DFT results

BaCdO2 (R-3m) by DFT-LDA → mean electron mass 0.27 electron masses
VCrSe2 (P-4m2) by MS-B86bl → density of states within about 0.4 eV of the Fermi level 0.264 states/eV per atom
InSeS (P2_1/c) by revTPSS → mean electron mass 0.45 electron masses
Cd2HgZnS4 (Pmm2) by PBEsol+D3(BJ) → volume 23.0 Å³ per atom